DFT results

Within r2SCAN + Landauer transport, carbon substituted for silicon at the (111) twin boundary in MnP-structured NiSi (0.88 solute atoms per nm²) (remark: this method missed its lab check on pure metals' clean boundaries; may not be converged) is found to have a RA_doped − RA_clean of 0.040 fΩ m², a resistance-area product of 1.60 fΩ m², an average reflection probability R of 49.4 % and a Landauer conductance per unit cross-sectional area of 0.3095 ×10¹⁵ S/m².
Within PBEsol + spin-orbit coupling + Landauer transport, Si at the Σ9 (114)[1-10] symmetric tilt grain boundary in fcc Ir (substituting for Ir, 3.19 solute atoms per nm²) (remark: the same calculation in r2SCAN missed its lab check on pure metals' clean boundaries; a lower structure may exist; may not be converged) is found to have a RA_doped − RA_clean of 0.075 fΩ m², a resistance-area product of 0.659 fΩ m², an average reflection probability R of 56.2 % and a Landauer conductance per unit cross-sectional area of 0.8533 ×10¹⁵ S/m².
Within LAK + Landauer transport, chlorine at a coherent Σ3 (111)[1-10] twin boundary in face-centered cubic rhodium (substituting for Rh, 1.33 solute atoms per nm²) (remark: the same calculation in r2SCAN missed its lab check on pure metals' clean boundaries; may not be converged) is found to have a RA_doped − RA_clean of 0.0844 fΩ m², a resistance-area product of 0.152 fΩ m², an average reflection probability R of 25.3 % and a Landauer conductance per unit cross-sectional area of 1.670 ×10¹⁵ S/m².
Al at the symmetric Σ3 (111)[1-10] tilt GB in body-centered cubic W (substituting for W, 5.75 solute atoms per nm²) was studied in PBEsol + spin-orbit coupling + Landauer transport (remark: the same calculation in r2SCAN missed its lab check on pure metals' clean boundaries; the solute changed the boundary's structure; may not be converged), where its RA_doped − RA_clean equals 0.81 fΩ m², its resistance-area product equals 2.25 fΩ m², its average reflection probability R equals 64.1 % and its Landauer conductance per unit cross-sectional area equals 0.2847 ×10¹⁵ S/m².